When gaseous AsO(OH)2⁻ (singlet, anion of: dihydroxooxoarsenic) is calculated with ωB97X-D3(BJ), the distance from the As centre to the nearest ligand O atom is 1.667 Å, the maximum centre-to-ligand As–O distance is 1.846 Å, the smallest O–As–O valence angle is 98 ° and the largest angle subtended at As by two O atoms is 100 °.
We ran rev-vdW-DF2 on the reaction SiOH* → OH* + Si* on Si-terminated tetragonal MoSi2(112) (remark: not checked against measurements; the surface itself rearranges) and found that its Δ_rE for separately adsorbed species is -0.56 eV.
When O atom occupying an interstitial site at the asymmetric Σ23 (5 1̄4 3)/(5̄ 1̄3 6) interface between bcc Mo grains misoriented by 40.5° (ML-potential energy ranking 1 of 86 (1 = lowest energy), solute loading 0.66 atoms per nm²) is calculated with DFT (PBEsol) (remark: not checked against measurements), the solute segregation energy with respect to the most stable solute site in bulk Mo (negative for attraction) is -2.44 eV.
When the gas-phase dissociative electron attachment e⁻ + YH2 → YH + H⁻ is calculated with CCSD(T)//ωB97X-D3(BJ) (remark: not checked against measurements), the thermodynamic energy threshold E_thr at 0 K is 1.75 eV.
When gaseous RhH (name: rhodium monohydride) is calculated with binary-encounter-Bethe (BEB) theory on Hartree-Fock orbitals with an ωB97M-V threshold (remark: not checked against measurements; Hartree-Fock's electronic state may differ from DFT's), the total electron ionization cross section at 70 eV is 6.45 Å², the total electron ionization cross section at 100 eV is 6.26 Å², the total electron ionization cross section at 200 eV is 5.08 Å², the total electron ionization cross section at 500 eV is 3.07 Å² and the total electron ionization cross section at 1000 eV is 1.89 Å².
When a free-standing (010) slab of polar orthorhombic (Pca21) ZrO₂ with 6 cation layers (top and bottom surfaces each with 2 adsorbed HCl per 27 Å² cell, polar direction c) is calculated with r2SCAN+rVV10 (remark: not checked against measurements), the film-center polar displacement along the bulk polar direction divided by the bulk polar displacement is 110 %, the in-plane cation–anion polar displacement magnitude δ_∥ at the film center is 0.318 Å and the magnitude of the relative cation–anion displacement along the surface normal in the middle of the slab is 0.000 Å.
We ran r2SCAN+rVV10 on one Sc atom on free-standing monolayer GaS with one S vacancy in the upper face (at its deepest site) and found that its z coordinate relative to the sheet's mid-plane is -1.55 Å, its Bader charge of Sc is 1.70 e, its Hirshfeld-partitioned spin magnetization on Sc is 0.21 Bohr magnetons, its total magnetisation is 1 Bohr magnetons, its shortest Sc-S distance is 2.41 Å and its shortest Sc-Ga distance is 2.72 Å.
When an antimony atom occupying an arsenic lattice site in zinc-blende GaAs (uncharged) is calculated with HSE06 hybrid DFT, the d(Sb–Ga) for the 4 closest Ga atoms is 2.58 Å and the spring constant along the Sb–Ga axis for each of the 4 nearest Ga atoms is 6.8 eV/Å².